With r²SCAN, we obtain for brittle cleavage parallel to the (0001) crystallographic plane of silicon carbide in No. 186 (wurtzite, cleaved between planes 1.90 Å apart, Si-terminated on one face and C-terminated on the other) (remark: not checked against measurements) a critical cleavage stress σc for rigid separation of 57.6 GPa and an opening displacement at peak traction of 0.53 angstrom. Calculations on the band of the C-C stretch of CH3 bonded to C (2 modes per cell) at the reacting site before the step ZnEt* → Zn* + Et* (earlier: ZnEt2 dissociates at its bond to Et) on adsorbate-free Ir(111) (A_cell = 1.0 nm²) with r2SCAN+rVV10 (remark: noisy force constants) yield a Cartesian interatomic force constant along the bond of 18.5 eV/Å². Calculations on the reaction Ru(EtCp)2* + H* → Ru(EtCp)* + EtCpH* on Al-terminated RuAl(100) precovered with 13.6 H per nm² (1.61 nm² cell, EtCpH: 1-ethylcyclopentadiene) with optB88-vdW//rev-vdW-DF2 (remark: the same calculation in rev-vdW-DF2 missed its lab check on clean surfaces' barriers; only an estimate, as no saddle converged; it binds differently on the clean surface; the clean surface's cell may differ in width; the clean surface's value is doubtful) yield a coverage-induced shift of the transition-state energy from its clean-surface value, both relative to the gas phase of -1.52 eV. With HSE06-D3(BJ)//r2SCAN+rVV10 with a ωB97M-V cluster correction, we obtain for the etch step (*O)3Si(OH) + H2O(g) → (*O)2Si(OH)2 + *OH (H2O breaking the Si-O back bond, with a neighbouring group of the surface as the proton's relay) on non-crystalline SiO2 with free OH at an areal density of 1.4 nm⁻² (reacting Si initially has O nearest neighbors at 1.62, 1.64, 1.64 and 1.66 Å and loses its bond to the one at 1.64 Å, 1.45 nm² cell) (remark: not checked against measurements; one patch of a glass that a learned potential made; one site of one small amorphous model; other bonds change too; the surface is metastable, as it has a lower form) a product energy relative to the separated reactants of -0.98 eV. Calculations on S diffusion in bulk hcp Ru with RPBE (remark: the same calculation in r2SCAN missed its lab check) yield an energy of S in the substitutional position above its ground-state configuration there of 0.00 eV, a ΔE(S_Ru–V_Ru) vs. the lowest-energy S configuration there of 1.69 eV and a relative stability of the S interstitial/interstitialcy (energy above the lowest-energy S state there) of 1.91 eV. With r2SCAN+rVV10, we obtain for an Ir monomer on Al(111) (incl. any reaction with the surface) (remark: this method missed its lab check; it reacts with the surface, and a lower structure may well be missing) a binding energy relative to the free atom (positive = bound) of 8.54 eV. Calculations on Sb on Ga's site in alpha-Ga2O3 in R-3c (charge +2) with HSE06 (partly with r2SCAN force constants) + T-matrix (remark: not checked against measurements; the defect's scattering is probably a little low; a charged defect's resonance can depend on the cell's size) yield a minimum resonant phonon-scattering frequency, sharp or broad, from the phase shifts δ(ω) of 4.1 THz. With rev-vdW-DF2 with spin-orbit coupling, we obtain for a bilayer of HfSSe (Se-Hf-S from the bottom) on GaSe in AbbA CaB stacking (sites lettered from the bottom, anions in capitals, strained to a common lattice) (remark: not checked against measurements) a computed bandgap of 0.67 eV. Calculations on a free-standing (110) film of 4 cation layers cut from rutile (P42/mnm) TiO2 (2×1 cell, with 1 × (3 O replaced by 2 N) on each face per 38 Å² cell) with PBEsol on r2SCAN+rVV10 geometries (remark: not checked against measurements) yield a specific surface energy (mean of both faces, relative to the crystal and free NH3 and H2O at 0 K) of 2.37 J m-2, a ΔE per 3 O → 2 N substitution (vs. bare film, NH3 in, H2O out, negative if favorable) of 4.420 eV and an unsigned vacuum potential jump ΔV_vac between opposite faces of 0.00 eV. With r²SCAN, we obtain for rhodium in No. 225 (under (110)[1-10] shear, all other stress components relaxed) (remark: run without spin, though a magnetic state lies lower at the highest stress; past the first instability in r2SCAN) a volume strain εV under 17.5% applied shear strain of 1.2 %, a volume strain εV under 21% applied shear strain of 1.7 %, a volume strain εV under 22.5% applied shear strain of 1.9 %, a volume strain εV under 24.5% applied shear strain of 2.2 % and a volume strain εV under 28% applied shear strain of 2.6 %. Calculations on the molybdenum recoil atom in molybdenum disulfide (2H polytype, bonded to 6 S, 150-atom cell at 0 K, r2SCAN+rVV10 lattice, recoil about 3° off [10-10] and 65° from a bonded neighbour, impact parameter 1.4 Å to the Mo atom 2.8 Å ahead, single trajectory at 51.4 eV recoil energy) with PBEsol on r2SCAN geometries (remark: not checked against measurements; run without spin, though a magnetic state lies lower) yield an excess energy of the relaxed damaged cell over the undamaged cell of 8.88 eV. With binary-encounter-Bethe (BEB) theory on G0W0 levels//ωB97X-D3(BJ), we obtain for gaseous InH2(iPr) (name: dihydrido(isopropyl)indium) (remark: not checked against measurements) an electron-impact ionisation rate coefficient for Maxwellian electrons at kT = 2 eV of 4.4e-16 m³/s, an electron-impact ionisation rate coefficient for Maxwellian electrons at kT = 3 eV of 3.4e-15 m³/s, an electron-impact ionisation rate coefficient for Maxwellian electrons at kT = 5 eV of 2.1e-14 m³/s and an electron-impact ionisation rate coefficient for Maxwellian electrons at kT = 10 eV of 1e-13 m³/s. With DD-PBE0 on HSE06 geometries, we obtain for Mn on Si's site in zinc-blende SiGe in F-43m (an ordered alloy, charge -2, spin 5/2, about Td symmetry, nucleus: Ge with 4 Si at 2.39 to 2.41 Å, 6.06 Å from the atom with the most spin, mean of 12 alike) a Voronoi spin population of the atom of 0.010 electrons. With harmonic transition-state theory on RPBE//rev-vdW-DF2, we obtain for CH2CHNCCH2(a) → CH2CNCCH2(a) + H(a) on CoSi2(110)-Co/Si a log10 kb (s⁻¹ per site, unit coverages) at 300 °C of 8.0 and a log10 of the reactive sticking probability at 300 °C of -0.4. With r2SCAN+rVV10, we obtain for the band of the antisymmetric Mo-F stretch of F bonded to Mo (one mode per cell) at the reacting site after the step MoF6 → MoF5* + F* on bare m-HfO2(-111) (A_cell = 1.3 nm²) (remark: not checked against measurements; other bonds also changed, which the equation doesn't show; the product may have lower forms) an absolute IR intensity A per cell (E-field perpendicular to the surface) of 0.0 km/mol. With r2SCAN ΔSCF, we obtain for a Ga atom (with a share of the trapped electrons; neighbours O at 1.84, 1.90 and 1.91 Å; nearest metal Ga at 2.44 Å; 4.29 Å from the defect) at interstitial H (charge -1; as a hydroxyl; nearest metals Ga at 2.2 Å, Zn at 2.5 Å, Ga at 2.5 Å, Ga at 2.7 Å and Ga at 3.1 Å) in amorphous oxide of Ga and Zn in the atomic ratio 5:1 (remark: not checked against measurements; a learned potential made the glass; metals trap two of the electrons; includes a lasting rearrangement of the glass; without the cell's charged background, about 0.2 eV higher per unit of positive charge) a Ga 2p BE shift vs. mean Ga BE of the defect-free film of -1.24 eV. With r2SCAN + one-dimensional multiphonon theory with HSE06 coupling, we obtain for a complex of substitutional Ge and N at an interstitial site in silicon-I (total magnetic moment 1 μB for q = 0 and 0 μB for q = -1, metastable configuration at q = 0) (remark: from an extrapolated curve; other routes probably dominate; such values missed their lab check badly, and real capture can be far faster) a σp (direct multiphonon, 300 K, q = -1) of 6.5e-14 cm². With r²SCAN, we obtain for an O atom (bonded to 2 Ga and 1 Zn; 3.71 Å from the defect) at interstitial H (charge -1; as H on metal; nearest metals Zn at 1.6 Å, In at 1.9 Å, Zn at 2.5 Å, Ga at 3.5 Å and Ga at 3.5 Å) in a-InGaZnO4 (remark: such values missed their lab check; a learned potential made the glass; usually not the lowest form at this charge) a ¹⁷O quadrupole coupling constant (C_Q) of -4.40 MHz and a quadrupolar asymmetry parameter ηQ of 0.83. With rev-vdW-DF2, we obtain for an ordered monolayer of the sulfonic acid C6H6O3S (R-SO3H → RSO3* + H*, R = phenyl, H* on a surface anion) on bare tetragonal SrTiO3(001), TiO2-ended (surface density 4.95 molecules per nm², 3 in each cell) an average number of bonds between adsorbate and surface, Nb of 1.33 per molecule and an average O(molecule)–Ti(surface) bond distance of 2.04 angstrom. With HSE06, we obtain for Ge_3≡Ge• with added OH near the interface of GeO2 on Ge(001) (1.5 Å deep in Ge, measured from interface 2) (remark: one site in one model) a total spin magnetisation in charge state 0 of 0.00 μB. With r²SCAN, we obtain for an In atom (neighbours O at 2.15, 2.21, 2.21, 2.25, 2.28 and 2.32 Å; nearest metal Zn at 3.23 Å; 6.36 Å from the defect) at an O vacancy holding one H (charge 0; as H on metal; the missing O was bonded to 4 In; nearest metals In at 1.8 Å, In at 2.4 Å, In at 2.7 Å, In at 2.7 Å and Zn at 3.4 Å) in amorphous In-Zn oxide (In:Zn = 5:1) (remark: not checked against measurements; a learned potential made the glass; it may ionize in a larger cell; this method's Ga and In couplings were 30 to 70% too small in two measured radicals; the isotropic part lacks core polarization; this form is never the stable one in HSE06) an isotropic part of the ¹¹⁵In hyperfine tensor of 65.4 MHz, a smallest-magnitude principal value of the ¹¹⁵In hyperfine tensor of 64.1 MHz, a principal hyperfine parameter Aii of ¹¹⁵In (second largest in magnitude) of 64.1 MHz and a largest-magnitude principal value of the ¹¹⁵In hyperfine tensor of 68.0 MHz. With PBEsol, we obtain for the band of the rock of CH3 bonded to N (the 2nd highest in wavenumber of 3 such; 3 modes per cell) at the reacting site after the step O-H* + Hf(NMe2)4 → O-Hf(NMe2)3* + HNMe2 on hydroxylated MgO(111), bridging OH density 13.1/nm² (A_cell = 0.9 nm²) (remark: not checked against measurements; the product may have lower forms) an absolute IR intensity A per cell (E-field perpendicular to the surface) of 5.9 km/mol. With PBEsol on HSE06 geometries, we obtain for Ir on the In site in bixbyite indium oxide (charge +1, spin 1/2, on the In site with 6 O at a mean 2.18 Å, about Ci symmetry, nucleus: O with 4 In at 2.11 to 2.24 Å, 4.07 Å from the atom with the most spin, mean of 2 alike) a ¹⁷O A_iso of -5.93 MHz, a uniaxial hyperfine constant b of the oxygen-17 nucleus (A∥ = a + 2b) of -3.26 MHz, a nuclear quadrupole coupling constant of ¹⁷O of -1.78 MHz and a Voronoi spin population of the atom of 0.020 electrons. With harmonic transition-state theory on RPBE//rev-vdW-DF2, we obtain for the reaction SiI3CH2CHCH2* → CH2CHCH2* + SiI3* on Ni/Si-terminated NiSi(010) (axes b < a < c) (remark: an adsorbate has partly split; only an estimate, as no saddle converged) a log10 kb (s⁻¹ per site, unit coverages) at 300 °C of 1.7. Calculations on the RhCl2···GeH3Cl product complex formed by gas-phase abstraction from RhCl3 by GeH3 (in the doublet electronic state) with ωB97X-D3(BJ) (remark: a ground state's spin is unsure) yield a ΔS with respect to the free reactants at 298 K and 1 bar of -152.6 J/(mol K). Calculations on Ga on Pt's site at the coherent twin boundary on (111) in Pt in Fm-3m with r²SCAN yield a Bader charge of Ga at the site nearest the fault plane of 1.02 e, a nearest-neighbour distance of Ga at the site closest to the fault plane of 2.756 angstrom, a Q_Bader(Ga), far from the fault of 1.03 e, a nearest-neighbor distance of Ga far from the fault of 2.744 angstrom and a relaxation volume far from the fault of -1.4 Å^3. Calculations on a slab model of the antipolar orthorhombic Pbca ZrO2 (100) surface (free-standing, 6 cation layers) (top and bottom surfaces each with 1 HF added per 27 Å², Miller indices of the 10.1 × 5.3 × 5.1 Å cell) with HSE06 on r2SCAN+rVV10 geometries (remark: not checked against measurements; the bare film is only metastable) yield a ΔE_ads per HF vs. the bare slab (exothermic if negative) of -2.170 eV. Calculations on V_Se with an added H in the near-interface region of amorphous Al2O3 on a WSe2 monolayer (d = 1.6 Å from interface 1 into ML WSe2) with HSE06+D3(BJ) (remark: one site in one model; shallow levels aren't counted; the passivant doesn't stay bonded at the defect; includes a wider rearrangement of the stack; the defect moves or rebonds away from this site; its depth differs with its charge) yield an energetically favoured charge state with the Fermi level at the valence-band maximum of single-layer WSe2 of 1 e and a most stable charge state for EF at the CBM of single-layer WSe2 of -1 e. With r²SCAN, we obtain for Al on the La site in hexagonal lanthanum oxide (charge -1, Cs but nearly C3v symmetry, local vibrational mode: the 2nd highest of 4) a fraction of the mode's kinetic energy localized on the defect's Al atom of 0.42, a KE(O)/KE(mode) for O at 1.79 Å from defect Al (maximum over 3 such atoms) of 0.25, a proportion of the vibrational mode's kinetic energy carried by an O neighbour 1.79 Å away from the Al of the defect (2nd greatest share of 3 such neighbours) of 0.14, a proportion of the vibrational mode's kinetic energy carried by an O neighbour 1.79 Å away from the Al of the defect (3rd greatest share of 3 such neighbours) of 0.14 and an angle between the c axis and the displacement of the defect Al atom of 90 degrees. Calculations on the N-O interstitial pair in cobalt in No. 225 (supercell with 108 lattice sites) with RPBE on rescaled r2SCAN geometries (remark: not checked against measurements) yield a maximum binding energy among the configurations examined (attraction positive) of -0.020 eV. With r²SCAN, we obtain for niobium in No. 229 (under (110)[001] shear, all other stress components relaxed) (remark: the structure may change to another form before the highest stress; past the first instability in r2SCAN) a volume strain εV under 35% applied shear strain of 3.1 %, a volume strain εV under 38.5% applied shear strain of 3.8 %, a volume strain εV under 40.2% applied shear strain of 4.0 % and a volume strain εV under 42% applied shear strain of 4.4 %. With RPBE, we obtain for a single adatom of Co on Cu(111) with one quarter of its top-layer sites taken by Au (remark: the same calculation in r2SCAN+rVV10 missed its lab check on metal adatoms; the added element's arrangement is assumed) an adsorption energy relative to the free atom (negative = bound) of -2.343 eV.